First-principles data

r2SCAN gives Mg8NiPt2 (C2/m, no. 12) a nickel 3d density of states at the Fermi energy per eV per nickel atom of 0.47 and a platinum 5d density of states at the Fermi energy per eV per platinum atom of 0.13. r2SCAN gives CoNi7 (P-6m2, no. 187) a cobalt 3d density of states at the Fermi energy per eV per cobalt atom of 1.34 and a nickel 3d density of states at the Fermi energy per eV per nickel atom of 1.49. r2SCAN predicts that VRh2Zn (Fm-3m, no. 225) has a vanadium 3d density of states at the Fermi energy per eV per vanadium atom of 1.12, a rhodium 4d density of states at the Fermi energy per eV per rhodium atom of 0.53 and a zinc 3d density of states at the Fermi energy per eV per zinc atom of 0.007. r2SCAN predicts that Nb3NiAl3Si2 (P-62m, no. 189) has a niobium 4d density of states at the Fermi energy per eV per niobium atom of 0.43, a nickel 3d density of states at the Fermi energy per eV per nickel atom of 0.11, an aluminum 3p density of states at the Fermi energy per eV per aluminum atom of 0.056 and a silicon 3p density of states at the Fermi energy per eV per silicon atom of 0.023. r2SCAN+rVV10 predicts that Rb2AgU3Se8 (Cm) has a silver 4d density of states at the Fermi energy per eV per silver atom of 0.004, a uranium 6d density of states at the Fermi energy per eV per uranium atom of 0.057, a uranium 5f density of states at the Fermi energy per eV per uranium atom of 0.53 and a selenium 4p density of states at the Fermi energy per eV per selenium atom of 0.025. r2SCAN gives MgRh3Ga2 (P4/mmm) a rhodium 4d density of states at the Fermi energy per eV per rhodium atom of 0.30, a gallium 4s density of states at the Fermi energy per eV per gallium atom of 0.014 and a gallium 4p density of states at the Fermi energy per eV per gallium atom of 0.086. r2SCAN gives Y2RuAl4Ge2 (I4/mmm, no. 139) an yttrium 4d density of states at the Fermi energy per eV per yttrium atom of 0.59, a ruthenium 4d density of states at the Fermi energy per eV per ruthenium atom of 0.39, an aluminum 3p density of states at the Fermi energy per eV per aluminum atom of 0.29, a germanium 4s density of states at the Fermi energy per eV per germanium atom of 0.008 and a germanium 4p density of states at the Fermi energy per eV per germanium atom of 0.18. r2SCAN+U+rVV10 gives CsPbCo2Br8 (R-3, no. 148) a lead 6s density of states at the Fermi energy per eV per lead atom of 0.77, a lead 6p density of states at the Fermi energy per eV per lead atom of 0.006, a cobalt 3d density of states at the Fermi energy per eV per cobalt atom of 0.37 and a bromine 4p density of states at the Fermi energy per eV per bromine atom of 0.68. r2SCAN gives Sc3Ru4Ga (P4/mmm, no. 123) a scandium 3d density of states at the Fermi energy per eV per scandium atom of 0.34, a ruthenium 4d density of states at the Fermi energy per eV per ruthenium atom of 1.24, a gallium 4s density of states at the Fermi energy per eV per gallium atom of 0.038 and a gallium 4p density of states at the Fermi energy per eV per gallium atom of 0.15. r2SCAN+rVV10 predicts that VSb (Pmma, no. 51) has a vanadium 3d density of states at the Fermi energy per eV per vanadium atom of 0.85, an antimony 5s density of states at the Fermi energy per eV per antimony atom of 0.032 and an antimony 5p density of states at the Fermi energy per eV per antimony atom of 0.35. r2SCAN gives Ta7Mo5 (Cmmm, no. 65) a tantalum 5d density of states at the Fermi energy per eV per tantalum atom of 0.72 and a molybdenum 4d density of states at the Fermi energy per eV per molybdenum atom of 0.54. r2SCAN predicts that Sr2Cu5Al5 (Amm2, no. 38) has a strontium 4d density of states at the Fermi energy per eV per strontium atom of 0.54, a copper 3d density of states at the Fermi energy per eV per copper atom of 0.073 and an aluminum 3p density of states at the Fermi energy per eV per aluminum atom of 0.33. r2SCAN predicts that Pd2Pt3Cu3 (C2/m, no. 12) has a palladium 4d density of states at the Fermi energy per eV per palladium atom of 1.07, a platinum 5d density of states at the Fermi energy per eV per platinum atom of 1.05 and a copper 3d density of states at the Fermi energy per eV per copper atom of 0.23. r2SCAN gives thiospinel CuRh2S4 a copper 3d density of states at the Fermi energy per eV per copper atom of 0.73, a rhodium 4d density of states at the Fermi energy per eV per rhodium atom of 0.66 and a sulfur 3p density of states at the Fermi energy per eV per sulfur atom of 0.77. r2SCAN gives Pd4AuAs (C2/m, no. 12) a palladium 4d density of states at the Fermi energy per eV per palladium atom of 0.32, a gold 5d density of states at the Fermi energy per eV per gold atom of 0.096, an arsenic 4s density of states at the Fermi energy per eV per arsenic atom of 0.071 and an arsenic 4p density of states at the Fermi energy per eV per arsenic atom of 0.40. r2SCAN+U predicts that Np2ClF6 (Immm, no. 71) has a neptunium 6d density of states at the Fermi energy per eV per neptunium atom of 0.028, a neptunium 5f density of states at the Fermi energy per eV per neptunium atom of 2.33, a chlorine 3p density of states at the Fermi energy per eV per chlorine atom of 0.11 and a fluorine 2p density of states at the Fermi energy per eV per fluorine atom of 0.036.